Calculated properties

Compound; Space group; System; Functional; Result
LaBiTc2O10; Pc; gap: HSE06, wavelength: 589, thickness: 500; r²SCAN with independent particles and HSE06's gap; "polarization anisotropy of the absorption onset 0.28 eV; absorption coefficient at 589 nm 0.00 per μm; photovoltaic efficiency limit for an absorber thickness of 500 nm 2.2 %; high-frequency dielectric constant ε∞ in the independent-particle approximation 4.65; Abbe no. 15.0"
Hg2Cd2GeS6; Cc; (001) surface; r²SCAN+rVV10; surface energy σ 0.49 J/m²